First-principles data

* MoRu4Al3 (space group I4/mmm), (100) surface, 10.6 Å film: r²SCAN mean NN distance 2.558 Å, geometric slab thickness excluding atomic radii 8.623 Å, smallest interatomic separation 2.512 Å
* Ni7In3 (space group C2/m), (010) surface, 7.6 Å film: r²SCAN mean NN distance 2.483 Å, geometric slab thickness excluding atomic radii 6.297 Å, smallest interatomic separation 2.415 Å